DFT results

Compound  Symmetry  Functional  400–700 nm absorption cross section per volume of a sphere in water in the small-particle limit [μm²/μm³]  700–1350 nm absorption cross section per volume of a sphere in water in the small-particle limit [μm²/μm³]
Rh3Cr2  I4/mmm  r2SCAN meta-GGA  9.6  2.5
Zn2Pd3Mg2  Cmmm  r2SCAN meta-GGA  26  3.5
Ni2Mn3Y  Cmmm  r2SCAN meta-GGA  16  5.1
SnBa3O  Imma  r2SCAN+rVV10  18  5.3
InZn2Au2AgY3  Amm2  r2SCAN meta-GGA  18  5.1
AlMoV2  P4/mmm  r2SCAN meta-GGA  10  2.7
CuAu4Zn4  I4/mmm  r2SCAN meta-GGA  19  1.7
Ga3Cu3Mg  R-3  r2SCAN meta-GGA  10  8.4
Al5Ag4Ca2  Fmmm  r2SCAN meta-GGA  17  4.9
Rh3LaSb  Cmcm  r2SCAN meta-GGA  14  5.0
Mo5W6Zr  Immm  r2SCAN meta-GGA  10  4.1
Cu2Pt8Pd  C2/m  r2SCAN meta-GGA  12  2.1